rev-vdW-DF2//r²SCAN+rVV10 predicts that the reaction AlHMe2 → AlMe2* + H* (dissociative adsorption) on bare Ru(0001) surface (A = 1.01 nm² per surface cell) (remark: not checked against measurements; other bonds change too) has a ΔE_rxn from the separated reactants to the product of -3.26 eV.
binary-encounter-Bethe (BEB) theory on G0W0 levels//ωB97X-D3(BJ) predicts that gaseous LaPhCl2 (name: dichloro(phenyl)lanthanum) (remark: not checked against measurements) has an electron-impact TICS at 10 eV of 0.283 Å², an electron-impact TICS at 12 eV of 1.78 Å², an electron-impact TICS at 15 eV of 5.64 Å², an electron-impact TICS at 20 eV of 11.7 Å², an electron-impact TICS at 30 eV of 19.7 Å² and an electron-impact TICS at 50 eV of 25.8 Å².
r²SCAN+rVV10 on rescaled rev-vdW-DF2 geometries gives outward diffusion of Cl at the Cu(111) surface (2.0 Cl atoms/nm², from its most stable site 2.15 to 4.3 Å deep to that on the surface) (remark: not checked against measurements; a whole plane shifted sideways, so it may depend on the slab's size; metastable, as a structure with a displaced host atom lies lower; the saddle leads to a state with a displaced host atom; not the effective barrier, as the route passes a lower minimum that would trap the atom) a saddle-point energy relative to the initial site, ZPE not included of 0.02 eV.
PBEsol ΔSCF on HSE06 geometries predicts that an Al atom (bonded to 5 O at 1.82 to 2.02 Å; 2.9 Å from the defect's centre; 2.3 Å into the amorphous Al2O3 from the interface) at interstitial O (charge 0; 4.1 Å into the amorphous Al2O3 from the interface) in a stack of layer of (100)-oriented o-Hf0.5Zr0.5O2 with an amorphous Al2O3 underlayer (remark: atoms' shifts narrowly missed their lab check; one small model of the interface; the alloy is an ordered stand-in; a lower structure may be missing; the frozen core made Al's shifts 12% off in test molecules) has a defect-induced shift in the Al 2p binding energy of the same atom of -0.05 eV, an initial-state contribution to the Al 2p core-level shift relative to the same atom without the defect of -0.04 eV and a final-state component of the Al 2p CLS vs. the same atom in the defect-free cell of -0.01 eV.
r²SCAN+rVV10 predicts that a single Au adatom at a close-packed step of Ir(100) (remark: this method missed its lab check on barriers) has an activation energy for adatom hopping on the upper terrace of 0.594 eV, a diffusion barrier for hopping along the lower step edge of 0.416 eV, a descent saddle-point energy for the hop mechanism, relative to the upper-edge adsorption site of 0.725 eV and an Ehrlich-Schwoebel (ES) barrier, hopping mechanism, as descent saddle minus terrace saddle of 0.089 eV.
RPBE at r²SCAN's lattice predicts that F on O's site next to N on O's site in hexagonal La2O3 (P-3m1) (charge -2, at a 6-fold site of O and a 4-fold site of O, C1 symmetry, local vibrational mode: the only one) (remark: its lab check passed, but had no case like this; may lie within the host's longitudinal optical band) has a vibrational wavenumber in the harmonic approximation using a cell with 70 sites and a single k point of 583 1/cm.
HSE06 on r²SCAN geometries gives the 12 Zn atoms in amorphous In-Ga-Zn oxide (In:Ga:Zn = 1:4:1) (defect-free, quenched sample 7) (remark: such values missed their lab check; a learned potential made the glass) an all-site mean magnitude of C_Q (eQV_zz/h) for ⁶⁷Zn of 23.9 MHz, an average absolute nuclear quadrupole coupling constant (C_Q) of ⁶⁷Zn for the 7 sites with 4-fold oxygen coordination of 28.6 MHz and an average absolute nuclear quadrupole coupling constant (C_Q) of ⁶⁷Zn for the 5 sites with 5-fold oxygen coordination of 17.3 MHz.
HSE06-D3(BJ)//r²SCAN+rVV10 gives the etch step (*Si)2(*SiH)Si• + Cl2(g) → (*Si)2(*SiH)SiCl + Cl(g) (the dangling bond taking Cl from Cl2) on H-terminated Si(100)-(2×1) (one H per dimer atom) (simulation cell of 1.18 nm²) (remark: this method missed its lab check on barriers; its electronic state is in doubt; other bonds change too; semilocal DFT tends to lower or remove radicals' barriers) a ΔE‡_rev (adsorbed products → TS) of 3.47 eV.
r²SCAN ΔSCF gives a Zn atom (neighbours O at 1.88, 1.89 and 1.89 Å; nearest metal Zn at 2.74 Å; 2.58 Å from the defect) at an O vacancy (charge +2; the missing O was bonded to 2 In and 2 Zn; nearest metals Zn at 2.0 Å, In at 2.4 Å, Zn at 2.6 Å, In at 2.9 Å and Zn at 3.3 Å) in amorphous In-Zn oxide (In:Zn = 1:5) (remark: not checked against measurements; a learned potential made the glass; without the cell's charged background, about 0.2 eV higher per unit of positive charge) a Zn 2p core-level shift (CLS) from the mean Zn binding energy in the pristine film of 0.69 eV.
HSE06//r²SCAN+rVV10 predicts that β-Ga2O3(010), fluorinated and reconstructed, carrying terminal plus bridging F after substitution of 0.7 O per nm² by 2 F apiece (surface area of 1.37 nm² per cell) (remark: a rebuilt layer, which a real surface needn't reach) has a ΔE_vac vs. the unmodified surface (referenced to the potential deep in the slab) of 0.09 eV.
TASK on r²SCAN+rVV10 geometries gives 2H-MoTe2 (P63/mmc) with 6.25% of the Te atoms replaced by N (1.6×10²¹ cm⁻³) (layered crystal in bulk form, neutral dopant superlattice, r2SCAN+rVV10 cell parameters of the undoped host, SOC excluded) (remark: not checked against measurements) a change in energy on doping of the lowest level arising from the conduction band edge splitting of 0.137 eV, a lowest-sublevel spectral weight of the split conduction band minimum (CBM) of 59 %, a ΔE_C on doping, 2nd-lowest sublevel of the split edge of 0.308 eV and a spectral weight of the second-lowest level of the split conduction band edge of 7 %.
r²SCAN on HSE06 geometries predicts that a Sc_{Hf} center in monoclinic HfO2 (No. 14) (charge +1, spin 1, about C1 symmetry, nucleus: O with 3 Hf at 2.04 to 2.21 Å, 2.64 Å from the atom with the most spin) (remark: a lower, rearranged state exists) has an oxygen-17 quadrupole coupling constant (QCC) of -1.77 MHz and an integrated spin magnetization in the atom's Voronoi volume of 0.098 electrons.
DFT-HSE06 predicts that a nearest-neighbor Al_{Sn}–N_{O} pair in cassiterite (SnO2) (charge -1, spin 1/2, about C2v symmetry, nucleus: Al with 5 O at 1.92 to 1.97 Å and 1 N at 2.03 Å, part of the defect, 2.03 Å from the atom with the most spin) (remark: the isotropic part lacks core polarization) has an a_iso(²⁷Al) of -24.3 MHz and a b(²⁷Al) = (A_∥ − A_iso)/2 of 0.59 MHz.
DD-r²SCAN predicts that a B_{C} center in beta-SiC (total magnetic moment 2 μB for q = +1 and 1 μB for q = 0) (remark: such values missed their lab check) has a Franck–Condon relaxation energy in charge state +1 after a vertical transition from charge state 0 of 0.30 eV, a Huang–Rhys factor in charge state +1, starting from the geometry of charge state 0 of 4.6, an accepting-mode phonon energy ħΩ for charge state +1, along the +1/0 configuration coordinate of 55 meV, a Franck–Condon relaxation energy in charge state 0 after a vertical transition from charge state +1 of 0.39 eV, a Huang–Rhys factor in charge state 0, starting from the geometry of charge state +1 of 5.4 and an accepting-mode phonon energy ħΩ for charge state 0, along the +1/0 configuration coordinate of 66 meV.
r²SCAN + Kubo-Greenwood on PBEsol geometries gives a random distribution of Sb on the Al sublattice of cubic RuAl (No. 221) (12% of Al sites, equivalent to 6.1 per 100 total lattice sites, no thermal vibrations, isotropic average) a ρ_res of 3.1 μΩ·cm and a ratio of residual resistivity ρ_0 to defect content of 0.51 μΩ cm per % of sites.
G0W0@ωB97X-D3(BJ)//ωB97X-D3(BJ) predicts that gaseous MoCp2Br (name: bromobis(cyclopentadienyl)molybdenum) (remark: not checked against measurements) has a binding energy of occupied level 7, counted from the highest, with levels of like energy grouped of 9.8 eV, a binding energy of occupied level 8, counted from the highest, with levels of like energy grouped of 10.1 eV, a binding energy of occupied level 9, counted from the highest, with levels of like energy grouped of 10.2 eV, a binding energy of occupied level 10, counted from the highest, with levels of like energy grouped of 10.3 eV, a binding energy of occupied level 11, counted from the highest, with levels of like energy grouped of 12.7 eV and a binding energy of occupied level 12, counted from the highest, with levels of like energy grouped of 13.4 eV.